rev-vdW-DF2//r2SCAN+rVV10 run on Ge(100)-(2×1):Cl with one Cl on each dimer atom, etch step (*Ge)2(*GeCl)GeCl + Cl2(g) → (*Ge)(*GeCl)GeCl2 + *GeCl (Cl2 breaking the Ge-Ge back bond), in-plane supercell area: 1.28 nm2 (remark: r2SCAN+rVV10 missed its lab check on barriers; a lower path may exist; its electronic state is in doubt) finished: reaction barrier with respect to the adsorbed reactant = 0.97 eV, relative energy of the transition state, with the separated reactants as zero = 0.79 eV, reverse reaction barrier = 2.26 eV, E_a,overall (largest rise from any state to a later one) = 0.97 eV
HSE06-D3(BJ)//r2SCAN+rVV10 run on β-Si3N4(0001) with 6.0 NH2 and 6.0 NH per nm², etch step (*N)2(*NH)SiF + HF(g) + H2O(g) → (*N)2SiF2···*NH2 + H2O(g) (HF adding across the Si-N back bond (to *NH), with H2O as the proton's relay; biaxially strained by +4%), 1.62 nm² cell (remark: r2SCAN+rVV10 missed its lab check on barriers; the saddle covers only part of the step) finished: reaction barrier measured from the adsorbed initial state = 1.38 eV, overall activation energy (maximum energy rise from any state to any later state, desorption included) = 1.39 eV
HSE06-D3(BJ)//r2SCAN+rVV10 with a CCSD(T) cluster correction run on low quartz SiO₂(101̄0) with 7.6 vicinal silanols per square nanometre, etch step (*O)3SiF + HCl(g) → (*O)2SiClF + *OH (HCl breaking the Si-O back bond), lateral cell size: 1.31 nm² (remark: r2SCAN+rVV10 missed its lab check on barriers) finished: reaction barrier measured from the adsorbed initial state = 2.32 eV, transition-state energy minus the sum of the isolated reactant energies = 1.83 eV, E_a,rev = 1.50 eV